Compound & Space group & Case & Method & Remark & Result \\
\hline
Te$_{2}$Br & Pnma & I dopant on a Te site (site 1 of 4), 1 out of 32 & r2SCAN+D3(BJ) & doubtful: the cell, or its vacuum, may be too small for this result & mean dopant–neighbour distance over the 4 closest atoms 3.233 angstrom \\
chalcopyrite CuInTe$_{2}$ & - & Pb dopant on a Cu site, 1 out of 8 & DFT (r2SCAN) & - & mean dopant–neighbour distance over the 4 closest atoms 3.083 angstrom; change in cell volume per atom 5.025 % \\
ordered Sc$_{0.5}$Ga$_{0.125}$Al$_{0.375}$N & Cm & Si dopant on a N site (site 6 of 8), 1 out of 24 & hybrid DFT (HSE06) & doubtful: the cells may differ in a second way, such as a distortion that only some of them made, so their differences needn't come from the stated change & mean dopant–neighbour distance over the 4 closest atoms 2.284 angstrom \\
HgS (mercury sulfide) & Pmn2$_{1}$ & Cd dopant on a Hg site (4-fold site), 1 out of 12 & rev-vdW-DF2 & - & mean dopant–neighbour distance over the 4 closest atoms 2.591 angstrom; change in cell volume per atom -0.250 % \\
MgY$_{2}$HfO$_{6}$ (magnesium yttrium hafnium oxide) & R3 & P dopant on an O site (site 1 of 2), 1 out of 24 & hybrid DFT (HSE06) & doubtful: the result may have an error that comes from the set-up or the analysis & mean dopant–neighbour distance over the 4 closest atoms 2.505 angstrom \\
Ag$_{3}$AsO$_{4}$ & P$\bar{4}$3n & Cd dopant on an Ag site, 1 out of 12 & DFT (r2SCAN) & - & mean dopant–neighbour distance over the 4 closest atoms 2.227 angstrom; change in cell volume per atom 0.690 % \\
stannite Cu$_{2}$HgSnS$_{4}$ & - & Si dopant on a S site, 6.25% Si substitution & DFT (r2SCAN) & doubtful: the k-mesh, or the interpolation on it, may be too coarse & mean dopant–neighbour distance over the 4 closest atoms 2.411 angstrom \\
orthorhombic SiSe2 & Ibam & Bi substituting for Si, 1 in 16 & r2SCAN+D3(BJ) & - & mean dopant–neighbour distance over the 4 closest atoms 2.813 angstrom; change in cell volume per atom 2.489 % \\
Fe$_{3}$O$_{4}$ (iron oxide) & Fd$\bar{3}$m & Zr dopant on a Fe site (4-fold site), 16.7% Zr substitution & DFT (PBEsol) & - & mean dopant–neighbour distance over the 4 closest atoms 1.978 angstrom \\
Cu2ZnSiSe4 & Pmn21 & Ga substituting for Cu, 1 in 8 & DFT (r2SCAN) & doubtful: a label or description may not fit the structure that was computed & mean dopant–neighbour distance over the 4 closest atoms 2.629 angstrom \\
Sc$_{4}$C$_{3}$ (scandium carbide) & I$\bar{4}$3d & Br dopant on a C site, 1 out of 12 & DFT (r2SCAN) & - & mean dopant–neighbour distance over the 4 closest atoms 2.606 angstrom; change in cell volume per atom 4.953 % \\
In3Ga3PAs5 & Cm & Ge substituting for Ga (site 2 of 3), 16.7% Ge & DFT (r2SCAN) & doubtful: the k-mesh, or the interpolation on it, may be too coarse & mean dopant–neighbour distance over the 4 closest atoms 2.506 angstrom \\
scheelite SrWO4 & I41/a & Hf substituting for W, 25% Hf & DFT (r2SCAN) & doubtful: the cells may differ in a second way, such as a distortion that only some of them made, so their differences needn't come from the stated change & mean dopant–neighbour distance over the 4 closest atoms 2.007 angstrom \\
In$_{3}$Ga$_{4}$P$_{7}$ (indium gallium phosphide) & R3m & Ge dopant on a Ga site (site 4 of 4), 1 out of 12 & DFT (r2SCAN) & doubtful: the k-mesh, or the interpolation on it, may be too coarse & mean dopant–neighbour distance over the 4 closest atoms 2.430 angstrom \\
Sc-Ir-Ga compound Sc$_{3}$Ir$_{2}$Ga$_{3}$ & P31m & La dopant on a Sc site, 1 out of 9 & DFT (r2SCAN) & doubtful: the result may have an error that comes from the set-up or the analysis & mean dopant–neighbour distance over the 4 closest atoms 2.986 angstrom \\
ordered FeS$_{0.5}$Se$_{0.5}$ & P4mm & Br dopant on a S site, 1 out of 8 & r2SCAN+rVV10 & doubtful: the cells may be in different spin or electronic states, so their differences needn't come from the stated change & mean dopant–neighbour distance over the 4 closest atoms 2.636 angstrom \\